Simulation summary

formula	symmetry	theory	result
Ra2TeSe	R-3m	r2SCAN+rVV10	mean Bader basin volume (Ra) 34.1 Å³; mean Bader basin volume (Te) 56.8 Å³; mean Bader basin volume (Se) 46.9 Å³
trigonal Rb₃KAu₆S₅	P31m, trigonal	r2SCAN+rVV10	mean electron mass 0.64 m_e
monoclinic Ga₂SnCl₈	C2/m, monoclinic	r2SCAN+SOC	valence spin splitting 0.00 meV; valence spin splitting coefficient α 0.00 eV Å; conduction spin splitting 0.00 meV; conduction spin splitting coefficient α 0.00 eV Å
orthorhombic NbP₂O₇ (niobium pyrophosphate)	Pca2₁, orthorhombic	r2SCAN	density 3.05 g/cm³
KNaMnS3	Cmcm	r2SCAN+rVV10	theoretical band gap 0.00 eV
tetragonal Nb₃Ru	P4/mmm, tetragonal	r2SCAN	elastic constant (C11) 319 GPa; elastic constant (C12) 198 GPa; elastic constant (C13) 131 GPa; elastic constant (C33) 383 GPa; elastic constant (C44) 63.7 GPa; elastic constant (C66) 133 GPa
orthorhombic PdPt₂B	Imma, orthorhombic	r2SCAN	unscreened plasma energy of free electrons 4.97 eV; least unscreened plasma energy over polarisations 4.33 eV; plasmonic quality −ε1/ε2 at 633 nm 0.20; sunlight absorbed by an opaque piece 39 %; daylight through a 10 nm film 26 %; width of hyperbolic range 0.00 eV
tetragonal BaSc₂Bi₂	I4/mmm, tetragonal	r2SCAN+rVV10	shear modulus 18.9 GPa; Young's modulus 49.0 GPa; Poisson ratio 0.30; density 6.60 g/cm³; hydrostatic bulk modulus 40.1 GPa; universal anisotropy index 0.03
KCeCr2O8	P-3m1	r2SCAN+U	nearest neighbours (Cr–O) 1.59 Å; nearest neighbours (Ce–O) 2.36 Å; nearest neighbours (K–O) 2.88 Å
La2Rh4Sb3As	P-4m2	r2SCAN	plasma frequency 3.22 eV; rms Fermi velocity 3.96 ×10⁵ m/s; resistivity times mean free path 20.3 ×10⁻¹⁶ Ω m²; lowest plasma frequency 1.75 eV; highest plasma frequency 3.74 eV; resistivity times mean free path along best axis 15.5 ×10⁻¹⁶ Ω m²
tetragonal RbKUO₄	I4mm, tetragonal	r2SCAN	energy above hull 4 meV/atom; cohesive energy 5.48 eV/atom; density 5.50 g/cm³; formation energy with spin-orbit coupling -2.875 eV/atom
monoclinic AgZnCl₃	C2/c, monoclinic	r2SCAN+SOC	r2SCAN gap with the coupling 2.72 eV
1T-tantalum disulfide	P3̄m1, trigonal	r2SCAN+rVV10	states at the Fermi level 0.49 per eV per atom
trigonal K₂ZrV₂O₈	P3̄, trigonal	r2SCAN	electron density of states mass 4.7 m_e; effective density of conduction states at 300 K 2.6e+20 per cm³; distance to the next conduction band 0.00 eV; hole mass 12 m_e; hole density of states mass 21 m_e; effective density of valence states at 300 K 2.4e+21 per cm³
orthorhombic Fe₂NiPt	Pmmm, orthorhombic	r2SCAN	colour CIELAB (L*) 83; colour CIELAB (a*) -2; colour CIELAB (b*) 3; colour CIELAB (C*) 4
orthorhombic Y₄Cu₃In	Pmm2, orthorhombic	r2SCAN	mean Bader basin volume (Y) 18.3 Å³; mean Bader basin volume (Cu) 26.2 Å³; mean Bader basin volume (In) 33.5 Å³
monoclinic Li₂Sn₂S₃	C2/m, monoclinic	r2SCAN shifted to the HSE06 gap	refractive index at 589 nm (at 5° from a) 3.02; refractive index at 589 nm (along b) 3.78; refractive index at 589 nm (nearly perpendicular to the ab plane) 3.89
tetragonal Sr₂Pd₄InSi₃	P4̄m2, tetragonal	r2SCAN	resistivity times mean free path along worst axis 24.7 ×10⁻¹⁶ Ω m²
tetragonal SrPd₃As	P4/nmm, tetragonal	r2SCAN	resistivity times mean free path along worst axis 22.5 ×10⁻¹⁶ Ω m²
monoclinic Na₂SrPuSe₄	P2/m, monoclinic	r2SCAN+rVV10	energy of formation -1.72 eV/atom
Sr2Au5Ga4	Fmmm	r2SCAN	nearest neighbours (Au–Ga) 2.55 Å; nearest neighbours (Sr–Au) 3.44 Å
monoclinic Sr₂Ir₂Ge₂B	C2/m, monoclinic	r2SCAN	absorption of a small sphere in water (400 to 700 nm) 16 μm²/μm³; absorption of a small sphere in water (700 to 1350 nm) 7.3 μm²/μm³
CrFeIr	P-6m2	r2SCAN	reflectance (450 nm) 62 %; reflectance (550 nm) 62 %; reflectance (633 nm) 60 %; reflectance (650 nm) 61 %
orthorhombic La₂NiPd	Amm2, orthorhombic	r2SCAN	quadrupole coupling size (Pd) 109 MHz; highest NQR line (Pd) 29.5 MHz